Computed values

Si2B7C2P7 (P3m1) by r2SCAN+rVV10 → average volume per atom 11.3 Å³ per atom
Zr5Si6Se4 (P4/n, no. 85) by r²SCAN → area-weighted mean surface energy from the Wulff construction 0.57 J/m^2, dominant facet family's share of the equilibrium crystal shape (ECS) area 68 %, equilibrium crystal shape (ECS) flatness 4.51, particle elongation (Gibbs–Wulff construction) 1, Wadell sphericity of the Wulff polyhedron 0.65, formation energy of a 5 nm nanoparticle -0.893 eV/atom
KS6 (C2, no. 5) by r2SCAN+rVV10 → total magnetic moment per atom 0.00 μB per atom
Bi2S (P-3m1, no. 164) by r2SCAN+rVV10 → average volume per atom 30.1 Å³ per atom